Relaxed structures from a DFT study of interstitial Li at the perfect basal screw dislocation in AlN (P63mc)

They can include metastable forms and reference structures, such as a clean host or a free molecule. Learned potentials proposed many of the starting structures, and made any amorphous part.

The defect in the dipole's cell (Al288LiN288, charge +1), relaxed in r2SCAN:
577
Lattice="16.2484 -14.9327 1.5532 16.1962 14.9327 -1.5536 0 0 12.4276" pbc="T T T"
N 22.731 7.17 -0.656
Al 10.133 7.753 -0.597
Al 20.938 7.767 -0.481
N 20.943 9.665 -0.459
Al 11.936 10.233 -0.45
N 20.935 4.702 -0.374
Al 11.944 5.28 -0.383
N 11.931 7.178 -0.435
N 17.332 7.179 -0.368
Al 15.538 7.763 -0.36
N 15.539 9.66 -0.362
Al 17.336 10.249 -0.359
N 15.541 4.69 -0.279
Al 17.333 5.283 -0.292
N 17.329 12.146 -0.29
Al 15.54 12.733 -0.269
N 11.928 2.195 -0.161
Al 20.904 2.806 -0.227
N 17.319 2.199 -0.119
Al 15.53 2.792 -0.13
N 15.557 -0.293 0.121
Al 17.341 0.301 0.095
N 20.943 -0.305 0.181
Al 11.958 0.293 0.161
Al 22.7 0.322 0.245
N 3.773 2.2 0.181
Al 29.063 2.796 0.175
N 17.347 -2.782 0.292
Al 15.555 -2.191 0.268
N 25.402 2.178 0.323
N 11.962 -2.794 0.359
Al 20.946 -2.203 0.384
N 10.199 -0.303 0.353
Al 10.177 -2.189 0.504
Al 7.442 2.791 0.517
N 10.163 -5.269 0.626
Al 22.749 -4.681 0.625
N 22.738 -2.779 0.597
N 7.438 4.688 0.582
Al 25.448 5.275 0.605
N 26.388 -5.28 0.933
Al 6.539 -4.671 0.931
N 9.213 7.176 0.944
Al 23.645 7.767 0.872
N 6.526 -2.772 0.96
Al 26.399 -2.202 1.044
Al 23.662 2.79 1.028
N 23.664 4.682 0.972
Al 9.223 5.272 0.956
N 20.029 7.183 1.09
Al 12.841 7.761 1.123
N 12.843 9.659 1.113
Al 20.034 10.251 1.111
N 28.184 -2.803 1.199
Al 4.737 -2.199 1.17
N 26.426 -0.317 1.209
N 9.177 2.193 1.238
N 12.849 4.691 1.198
Al 20.026 5.291 1.179
N 14.635 7.176 1.194
Al 18.235 7.767 1.176
N 18.238 9.662 1.185
Al 14.641 10.242 1.191
Al 6.482 0.326 1.303
N 18.235 4.695 1.268
Al 14.642 5.279 1.258
N 14.636 12.141 1.274
Al 18.237 12.737 1.268
N 4.72 -0.301 1.371
N 31.788 -0.302 1.425
Al 28.185 0.29 1.371
N 14.627 2.199 1.441
N 20 2.198 1.369
Al 12.839 2.794 1.379
Al 18.217 2.797 1.41
Al 1.128 0.299 1.454
N 14.65 -12.741 1.666
Al 18.242 -12.135 1.694
N 12.873 -0.297 1.73
N 18.248 -0.296 1.675
Al 14.651 0.298 1.656
Al 20.027 0.308 1.685
N 28.15 2.188 1.717
N 18.253 -10.237 1.839
N 14.658 -2.785 1.837
Al 18.249 -2.194 1.837
Al 4.681 2.807 1.777
N 12.871 -10.246 1.915
Al 14.664 -9.648 1.851
Al 20.045 -9.641 1.927
N 14.655 -7.755 1.916
Al 18.25 -7.162 1.931
N 18.253 -5.267 1.922
Al 14.657 -4.679 1.917
N 20.042 -2.786 1.94
Al 12.866 -2.193 1.885
Al 9.222 0.277 1.899
N 6.435 2.179 1.937
Al 26.374 2.796 1.886
N 20.045 -7.748 2.018
Al 12.862 -7.161 1.987
N 12.864 -5.272 2
Al 20.047 -4.683 1.996
N 23.732 -0.302 1.957
N 9.239 -2.774 2.102
N 26.378 4.678 2.114
Al 6.502 5.27 2.124
N 9.243 -7.761 2.171
Al 23.663 -7.177 2.235
N 23.67 -5.271 2.204
Al 9.249 -4.674 2.194
Al 23.662 -2.195 2.156
N 7.457 -5.265 2.459
Al 25.461 -4.705 2.461
N 25.445 -2.799 2.538
Al 7.457 -2.185 2.502
Al 22.73 5.273 2.536
N 22.732 7.17 2.451
Al 10.132 7.76 2.51
N 10.156 4.69 2.556
Al 20.938 7.767 2.626
N 20.943 9.665 2.648
N 3.828 -2.785 2.723
N 7.501 -0.29 2.711
N 22.662 2.174 2.717
N 20.935 4.703 2.733
Al 11.944 5.284 2.724
N 11.93 7.185 2.672
N 17.334 7.178 2.739
Al 15.541 7.758 2.744
N 15.546 9.654 2.74
Al 11.938 10.234 2.656
Al 17.341 10.248 2.746
Al 29.097 -2.2 2.771
Al 25.447 0.269 2.769
Al 10.152 2.801 2.78
N 15.541 4.692 2.828
Al 17.335 5.282 2.814
N 17.339 12.145 2.813
Al 15.558 12.732 2.829
N 29.114 -0.302 2.897
N 11.928 2.196 2.946
Al 20.904 2.807 2.88
N 2.025 -0.297 2.985
Al 3.809 0.31 2.973
Al 30.894 0.297 2.988
N 17.319 2.199 2.988
Al 15.53 2.793 2.977
N 17.342 -12.737 3.224
Al 15.559 -12.138 3.233
N 15.557 -0.293 3.228
Al 17.341 0.301 3.202
N 20.943 -0.305 3.288
Al 11.958 0.293 3.268
Al 22.697 0.326 3.347
N 3.772 2.2 3.288
Al 29.075 2.827 3.265
N 15.562 -10.243 3.388
Al 17.354 -9.646 3.4
N 17.349 -2.782 3.398
Al 15.556 -2.191 3.374
N 25.408 2.167 3.44
N 20.953 -10.227 3.481
Al 11.966 -9.639 3.492
N 17.35 -7.752 3.476
N 11.953 -7.75 3.547
Al 15.557 -7.16 3.469
N 15.558 -5.268 3.471
Al 17.351 -4.678 3.467
N 11.962 -2.794 3.466
Al 20.95 -2.203 3.493
N 10.199 -0.303 3.46
Al 20.954 -7.167 3.588
N 20.962 -5.267 3.568
Al 11.959 -4.684 3.561
Al 10.177 -2.189 3.611
Al 7.442 2.791 3.624
Al 10.157 -7.162 3.708
N 10.163 -5.267 3.732
Al 22.752 -4.677 3.733
N 22.748 -2.774 3.708
N 7.439 4.689 3.688
Al 25.448 5.279 3.712
N 22.749 -7.761 3.766
N 26.386 -5.263 4.04
Al 6.539 -4.671 4.037
N 9.214 7.18 4.05
Al 23.645 7.768 3.979
N 6.526 -2.772 4.067
Al 26.365 -2.259 4.087
Al 23.66 2.792 4.137
N 23.666 4.682 4.079
Al 9.223 5.274 4.062
N 20.029 7.184 4.198
Al 12.842 7.762 4.231
N 12.849 9.667 4.219
Al 20.034 10.251 4.219
N 28.182 -2.787 4.315
Al 4.737 -2.199 4.277
N 26.453 -0.327 4.334
N 9.177 2.193 4.345
N 12.849 4.694 4.304
Al 20.026 5.292 4.286
N 14.636 7.181 4.302
Al 18.235 7.767 4.284
N 18.237 9.663 4.294
Al 14.662 10.217 4.3
Al 6.481 0.326 4.41
Al 28.232 0.372 4.405
N 18.236 4.695 4.375
Al 14.642 5.281 4.366
N 14.69 12.116 4.379
Al 18.237 12.735 4.379
N 4.72 -0.302 4.478
N 31.774 -0.304 4.537
N 14.627 2.2 4.547
N 20 2.198 4.476
Al 12.839 2.796 4.485
Al 18.217 2.797 4.517
Al 1.122 0.298 4.564
N 14.652 -12.738 4.77
Al 18.241 -12.136 4.802
N 12.873 -0.297 4.837
N 18.247 -0.295 4.781
Al 14.651 0.298 4.763
Al 20.025 0.308 4.791
N 28.161 2.216 4.809
N 18.252 -10.238 4.947
N 14.658 -2.785 4.944
Al 18.249 -2.194 4.943
Al 4.68 2.806 4.884
N 12.875 -10.229 5.018
Al 14.669 -9.642 4.957
Al 20.044 -9.642 5.034
N 14.657 -7.751 5.023
Al 18.249 -7.162 5.038
N 18.253 -5.267 5.029
Al 14.657 -4.679 5.024
N 20.043 -2.786 5.045
Al 12.866 -2.193 4.991
Al 9.222 0.277 5.006
N 6.435 2.179 5.043
Al 26.378 2.807 4.992
N 20.044 -7.748 5.124
Al 12.862 -7.162 5.094
N 12.865 -5.272 5.107
Al 20.047 -4.683 5.103
N 23.719 -0.293 5.06
N 9.239 -2.774 5.209
N 26.379 4.683 5.22
Al 6.501 5.268 5.23
N 9.243 -7.759 5.278
Al 23.664 -7.172 5.343
N 23.676 -5.263 5.313
Al 9.249 -4.673 5.301
Al 23.672 -2.191 5.276
N 7.457 -5.264 5.566
Al 25.467 -4.691 5.58
Al 7.457 -2.185 5.609
Al 22.73 5.274 5.644
N 22.732 7.171 5.558
Al 10.129 7.759 5.62
N 25.482 -2.772 5.673
N 10.156 4.69 5.662
Al 20.938 7.768 5.734
N 3.828 -2.786 5.831
N 7.501 -0.29 5.818
N 22.661 2.174 5.83
N 20.935 4.703 5.84
Al 11.943 5.284 5.83
N 11.928 7.186 5.777
N 17.334 7.177 5.847
N 20.943 9.665 5.756
Al 11.935 10.227 5.767
Al 29.188 -2.287 5.879
Li 27.295 -1.075 5.859
Al 25.371 0.324 5.88
Al 10.152 2.801 5.886
N 15.542 4.692 5.935
Al 17.335 5.282 5.922
Al 15.541 7.758 5.858
N 15.545 9.653 5.859
Al 17.341 10.247 5.859
N 17.339 12.145 5.927
N 29.059 -0.332 6.006
Al 20.903 2.808 5.988
Al 15.557 12.731 5.959
N 2.024 -0.299 6.091
Al 3.808 0.309 6.08
Al 30.865 0.285 6.104
N 11.927 2.196 6.052
N 17.319 2.199 6.095
Al 15.53 2.793 6.083
N 17.338 -12.738 6.332
Al 15.554 -12.142 6.344
N 15.557 -0.293 6.334
Al 17.341 0.301 6.309
N 20.936 -0.308 6.396
Al 11.958 0.293 6.374
N 3.77 2.199 6.394
Al 29.064 2.807 6.39
N 15.559 -10.246 6.497
Al 17.353 -9.647 6.508
N 17.349 -2.782 6.504
Al 15.556 -2.191 6.481
Al 22.682 0.326 6.463
N 25.404 2.181 6.543
N 20.953 -10.228 6.588
Al 11.969 -9.64 6.602
N 17.349 -7.753 6.583
Al 15.557 -7.16 6.577
N 15.558 -5.267 6.579
Al 17.351 -4.677 6.573
N 11.963 -2.794 6.573
Al 20.946 -2.206 6.6
N 10.199 -0.304 6.567
N 11.954 -7.75 6.655
Al 20.953 -7.169 6.695
N 20.96 -5.269 6.674
Al 11.96 -4.684 6.668
Al 10.177 -2.189 6.718
Al 7.441 2.79 6.731
Al 10.158 -7.162 6.815
N 10.163 -5.267 6.839
Al 22.75 -4.682 6.843
N 22.746 -2.778 6.815
N 7.437 4.688 6.795
Al 25.447 5.281 6.82
N 22.748 -7.763 6.869
Al 6.539 -4.67 7.145
Al 23.645 7.768 7.087
N 26.379 -5.261 7.158
N 6.526 -2.772 7.174
N 23.665 4.684 7.187
Al 9.222 5.271 7.17
N 9.211 7.176 7.157
Al 23.655 2.794 7.255
N 20.029 7.184 7.305
Al 12.84 7.76 7.34
N 12.841 9.659 7.324
Al 20.034 10.251 7.327
N 28.173 -2.791 7.389
Al 26.331 -2.311 7.367
Al 4.737 -2.199 7.385
N 26.43 -0.363 7.392
N 12.849 4.691 7.409
Al 20.026 5.292 7.394
N 14.634 7.176 7.41
Al 18.235 7.767 7.392
N 18.238 9.662 7.403
Al 14.64 10.241 7.408
Al 6.481 0.325 7.516
N 9.177 2.192 7.451
N 18.236 4.695 7.483
Al 14.641 5.279 7.474
N 14.632 12.14 7.481
Al 18.237 12.736 7.489
N 4.719 -0.302 7.585
N 31.771 -0.304 7.639
Al 28.195 0.313 7.645
N 19.999 2.198 7.584
Al 12.839 2.794 7.592
Al 18.217 2.797 7.624
Al 1.12 0.298 7.668
N 14.627 2.199 7.654
N 14.641 -12.751 7.878
Al 18.24 -12.136 7.909
N 12.873 -0.298 7.943
N 18.246 -0.296 7.889
Al 14.651 0.298 7.869
Al 20.024 0.308 7.902
N 28.145 2.192 7.928
Al 4.68 2.805 7.99
N 12.871 -10.242 8.129
N 18.252 -10.239 8.053
Al 14.665 -9.645 8.065
Al 20.044 -9.643 8.141
N 14.655 -7.754 8.129
Al 18.249 -7.163 8.145
N 18.252 -5.268 8.136
Al 14.657 -4.679 8.131
N 14.658 -2.784 8.05
Al 12.866 -2.194 8.098
Al 18.247 -2.195 8.05
Al 9.222 0.277 8.113
Al 26.37 2.807 8.108
N 20.044 -7.749 8.231
Al 12.862 -7.161 8.202
N 12.864 -5.271 8.214
Al 20.045 -4.684 8.211
N 20.04 -2.787 8.153
N 23.736 -0.303 8.166
N 6.434 2.178 8.15
N 9.239 -2.775 8.316
N 26.378 4.684 8.325
Al 6.5 5.266 8.339
N 9.243 -7.758 8.385
N 23.662 -5.278 8.422
Al 9.249 -4.673 8.408
Al 23.644 -2.198 8.394
Al 23.658 -7.182 8.451
N 7.457 -5.264 8.673
Al 25.449 -4.726 8.714
Al 7.457 -2.186 8.716
N 22.731 7.171 8.665
Al 10.133 7.749 8.731
N 25.415 -2.821 8.841
N 10.156 4.687 8.769
Al 22.729 5.275 8.752
Al 20.938 7.768 8.841
N 3.828 -2.785 8.939
N 7.501 -0.291 8.925
N 22.661 2.171 8.932
N 20.935 4.702 8.947
Al 11.945 5.279 8.938
N 11.931 7.177 8.885
N 20.943 9.665 8.863
Al 11.935 10.231 8.875
Al 29.091 -2.205 8.994
Al 25.445 0.267 8.978
Al 10.152 2.799 8.993
N 15.541 4.69 9.042
Al 17.333 5.284 9.029
N 17.332 7.179 8.953
Al 15.538 7.763 8.962
N 15.538 9.66 8.96
Al 17.335 10.25 8.963
N 17.327 12.146 9.03
N 29.101 -0.309 9.147
Al 20.904 2.806 9.095
Al 15.537 12.733 9.056
N 2.024 -0.298 9.196
Al 3.808 0.309 9.186
Al 30.883 0.293 9.22
N 11.928 2.195 9.159
N 17.319 2.199 9.202
Al 15.53 2.792 9.19
N 17.337 -12.739 9.437
N 15.557 -0.294 9.441
Al 17.34 0.301 9.417
Al 15.552 -12.143 9.45
N 20.945 -0.305 9.501
Al 11.958 0.292 9.481
N 3.771 2.199 9.501
Al 29.063 2.798 9.503
N 15.559 -10.247 9.601
Al 17.352 -9.648 9.614
N 17.348 -2.782 9.612
Al 15.555 -2.191 9.588
Al 22.703 0.323 9.572
N 25.403 2.176 9.639
N 20.952 -10.229 9.695
Al 11.969 -9.642 9.711
N 17.348 -7.754 9.69
Al 15.555 -7.162 9.684
N 15.557 -5.269 9.686
Al 17.349 -4.678 9.681
N 11.963 -2.794 9.68
Al 20.938 -2.203 9.71
N 10.199 -0.304 9.674
N 11.954 -7.752 9.762
Al 20.951 -7.17 9.803
N 20.954 -5.271 9.783
Al 11.96 -4.684 9.775
Al 10.177 -2.189 9.825
Al 7.441 2.789 9.838
Al 10.158 -7.163 9.923
N 10.163 -5.268 9.946
N 22.726 -2.78 9.928
N 7.437 4.685 9.902
Al 25.448 5.278 9.928
N 22.746 -7.766 9.98
Al 22.743 -4.682 9.952
Al 23.646 7.768 10.194
N 26.388 -5.286 10.266
Al 6.539 -4.67 10.252
N 6.526 -2.772 10.281
N 23.665 4.681 10.292
Al 9.222 5.267 10.277
N 9.211 7.168 10.265
Al 26.396 -2.205 10.401
Al 23.662 2.789 10.354
N 20.028 7.184 10.411
Al 12.841 7.759 10.446
N 12.843 9.655 10.433
Al 20.032 10.251 10.433
N 28.182 -2.805 10.514
Al 4.737 -2.199 10.492
N 26.424 -0.319 10.519
N 12.849 4.689 10.518
Al 20.025 5.291 10.5
N 14.635 7.176 10.516
Al 18.233 7.768 10.498
N 18.236 9.663 10.508
Al 14.638 10.243 10.514
Al 6.482 0.325 10.623
N 9.177 2.192 10.559
N 18.235 4.695 10.589
Al 14.642 5.279 10.58
N 14.634 12.14 10.592
Al 18.232 12.736 10.592
N 4.72 -0.302 10.691
Al 28.183 0.287 10.717
N 19.999 2.198 10.69
Al 12.84 2.793 10.699
Al 18.216 2.797 10.731
N 31.782 -0.302 10.751
Al 1.125 0.298 10.778
N 14.628 2.198 10.761
N 14.649 -12.742 10.986
Al 18.239 -12.137 11.015
N 18.248 -0.295 10.995
Al 14.651 0.297 10.977
Al 20.028 0.309 11.006
N 28.148 2.185 11.037
N 12.873 -0.298 11.051
Al 4.681 2.806 11.097
N 12.871 -10.246 11.235
N 18.251 -10.239 11.16
Al 14.664 -9.649 11.172
Al 20.043 -9.643 11.248
N 14.655 -7.756 11.236
N 18.25 -5.269 11.243
Al 14.657 -4.679 11.238
N 14.658 -2.785 11.158
Al 12.866 -2.194 11.205
Al 18.245 -2.194 11.158
Al 9.222 0.277 11.22
Al 26.374 2.797 11.208
N 20.042 -7.75 11.339
Al 12.862 -7.163 11.309
Al 18.248 -7.163 11.252
N 12.864 -5.272 11.321
Al 20.043 -4.684 11.318
N 20.035 -2.787 11.262
N 23.728 -0.302 11.272
N 6.435 2.178 11.258
N 9.239 -2.775 11.423
N 26.378 4.68 11.432
Al 6.501 5.268 11.445
N 9.243 -7.759 11.492
N 23.673 -5.27 11.525
Al 9.25 -4.674 11.515
Al 23.669 -2.198 11.486
Al 23.665 -7.176 11.557
N 7.457 -5.264 11.78
Al 25.466 -4.692 11.797
Al 7.458 -2.186 11.823
N 25.455 -2.788 11.894
N 10.156 4.687 11.877
Al 22.73 5.273 11.857
N 3.825 -2.785 12.045
N 7.502 -0.291 12.032
N 22.66 2.171 12.037
Al 29.093 -2.207 12.098
Al 25.441 0.271 12.087
Al 10.152 2.799 12.1
N 29.099 -0.311 12.243
N 2.029 -0.298 12.304
Al 3.811 0.309 12.293
Al 30.88 0.292 12.321
N 17.34 -12.737 12.545
Al 15.555 -12.141 12.558
N 15.56 -10.246 12.709
Al 17.353 -9.647 12.721
N 20.953 -10.229 12.801
Al 11.968 -9.646 12.817
N 17.349 -7.753 12.798
Al 15.555 -7.163 12.791
N 15.557 -5.269 12.793
Al 17.349 -4.678 12.788
N 11.954 -7.754 12.869
Al 20.953 -7.169 12.909
N 20.958 -5.27 12.887
Al 11.959 -4.684 12.882
Al 10.158 -7.164 13.03
N 22.748 -7.763 13.085
